DFT results

gas-phase reaction AsH2(NHtBu) → AsH2(NH2) + Me2C=CH2 by CCSD(T)//PBE0-D3(BJ) (remark: not checked against measurements) => single-step barrier height in enthalpy at 298 K 279.8 kJ mol⁻¹
the gas-phase protolysis TaI5 + CH3OH → Ta(CH3O)I4 + HI by ωB97M-V//ωB97X-D3(BJ) (remark: this method missed its lab check on activation energies) => activation enthalpy at 298 K relative to the separated reactants on the singlet surface -9.1 kJ mol⁻¹
gas-phase reaction Y(NHMe)3 → YH(NHMe)2 + HN=CH2 by r2SCAN-D4//PBE0-D3(BJ) (remark: not checked against measurements; the saddle lies below the separated products) => single-step barrier height in enthalpy at 298 K 114.9 kJ mol⁻¹
the gas-phase reaction MoH2Cp2 + SiH3NHSiH3 → MoH(N(SiH3)2)Cp2 + H2, second reactant: a molecular model of an imide bridge; surface modeled: silicon nitride by r2SCAN-D4//ωB97X-D3(BJ) (remark: not checked against measurements) => activation enthalpy at 298 K relative to the separated reactants on the singlet surface 212.9 kJ mol⁻¹
gas-phase reaction La(NMe2)3 → LaH(NMe2)2 + MeN=CH2 by ωB97M-V//PBE0-D3(BJ) (remark: not checked against measurements; the saddle lies below the separated products) => single-step barrier height in enthalpy at 298 K 107.1 kJ mol⁻¹, ΔG^‡ for one step at 298 K, 1 bar 105 kJ mol⁻¹, ΔG^‡ for one step at 500 K, 1 bar 104 kJ mol⁻¹, ΔG^‡ for one step at 700 K, 1 bar 103 kJ mol⁻¹
gas-phase reaction TiF4 + NH3 → TiF3(NH2) + HF by r2SCAN-D4//PBE0-D3(BJ) (remark: not checked against measurements; the saddle lies below the separated products; the barrier from the reactants' complex may be much higher) => enthalpy of activation at 298 K (one step, relative to separated reactants) 71.0 kJ mol⁻¹
gas-phase abstraction Rh(cod)Cp + OH → Rh(cyclo[CH2CH2CHCHCH2CHCHCH])Cp + H2O, cod: 1,5-cyclooctadiene by PBE0-D3(BJ)//ωB97X-D3(BJ) (remark: the same calculation in ωB97M-V missed its lab check on activation energies) => activation enthalpy ΔH‡ at 298 K for the doublet pathway from isolated reactants -1.5 kJ mol⁻¹
gas-phase reaction Al(iBu)Cl2 → AlHCl2 + Me2C=CH2 by ωB97M-V//PBE0-D3(BJ) (remark: this method missed its lab check) => single-step barrier height in enthalpy at 298 K 118.5 kJ mol⁻¹, ΔG^‡ for one step at 298 K, 1 bar 126 kJ mol⁻¹, ΔG^‡ for one step at 500 K, 1 bar 130 kJ mol⁻¹, ΔG^‡ for one step at 700 K, 1 bar 133 kJ mol⁻¹
gas-phase reaction Ru(EtCp)2 + H2 → Ru(EtCp)H + EtCpH by ωB97M-V//PBE0-D3(BJ) (remark: not checked against measurements; the saddle lies below the separated products; oxidative addition wasn't searched) => enthalpy of activation at 298 K (one step, relative to separated reactants) 288.4 kJ mol⁻¹, single-step Gibbs energy of the transition state relative to separated reactants at 298 K and 1 bar 318 kJ mol⁻¹, single-step Gibbs energy of the transition state relative to separated reactants at 500 K and 1 bar 339 kJ mol⁻¹, single-step Gibbs energy of the transition state relative to separated reactants at 700 K and 1 bar 361 kJ mol⁻¹
gas-phase reaction GaCl2(NHiPr) → GaHCl2 + HN=CMe2 by r2SCAN-D4//PBE0-D3(BJ) (remark: not checked against measurements) => single-step barrier height in enthalpy at 298 K 129.3 kJ mol⁻¹
homogeneous gas-phase silylation step TaCl5 + SiHCl3 → Ta(SiCl3)Cl4 + HCl by PBE0-D3(BJ)//ωB97X-D3(BJ) (remark: not checked against measurements) => activation enthalpy at 298 K relative to the separated reactants on the singlet surface 128.6 kJ mol⁻¹
gas-phase reaction Mg(OiPr)2 + NH3 → Mg(NH2)(OiPr) + iPrOH by ωB97M-V//PBE0-D3(BJ) (remark: not checked against measurements; the saddle lies below the separated products; the reactants first form a complex; the barrier from the reactants' complex may be much higher) => enthalpy of activation at 298 K (one step, relative to separated reactants) -36.4 kJ mol⁻¹, single-step Gibbs energy of the transition state relative to separated reactants at 298 K and 1 bar 10 kJ mol⁻¹, single-step Gibbs energy of the transition state relative to separated reactants at 500 K and 1 bar 42 kJ mol⁻¹, single-step Gibbs energy of the transition state relative to separated reactants at 700 K and 1 bar 73 kJ mol⁻¹